Calculated properties

When a neutral Br vacancy (site 3 of 3) in Sr4BiBr5 in C2/m (30-atom cell) is calculated with DD-PBE0, the calculated largest energy gap near the Fermi level is 1.579 eV, the calculated energy of the lowest unoccupied state relative to the highest occupied state is 1.579 eV, the M_tot per cell is 1 μ_B and the highest spin moment of any atom is 0.034 μ_B.
We ran HSE on the neutral Zn self-interstitial in Zn₂Cd₃Mg₃S₈ in P4̄, No. 81 (32 atoms per supercell) and found that its calculated largest energy gap near the Fermi level is 1.512 eV and its calculated energy of the lowest unoccupied state relative to the highest occupied state is 1.015 eV.